Computed values

Crystal, Functional, Remark, Migration barrier of the Mn_Ru–V_Ru complex in the [0001] direction [eV], Migration barrier of the Mn_Ru–V_Ru complex in the [45̄10] direction [eV], Mn interstitial(cy) migration barrier along [0001] [eV]
Mn diffusion along the Σ7 (21-30)[0001] symmetric tilt grain boundary in hcp Ru, RPBE, the same calculation in r2SCAN missed its lab check, 1.40, 2.15, 1.33